DFT results

When Y7SbSe5 [#63] is calculated with r2SCAN+rVV10, the electronic DOS at the Fermi energy is 0.46 per eV per atom.

We ran r2SCAN on Ba(O2)2 [C2] and found that its average volume per atom is 15 Å³/atom.

We ran r2SCAN on IrRuV [#63] and found that its bare intraband plasma frequency ħω_p is 5.03 eV, its minimum unscreened plasma energy over polarizations is 4.24 eV, its lowest plasmon frequency is 11.33 eV, its solar absorptance of an opaque sample is 33 %, its VLT (10 nm film) is 9 % and its energy width ΔE of the hyperbolic window is 0.00 eV.

We ran r2SCAN on the 119Sn Mössbauer spectrum of SrCaFeSnO6 [F-43m] and found that its isomeric shift of Sn referred to CaSnO3 or SnO2 is 0.11 mm/s and its QS(Sn) is 0.00 mm/s.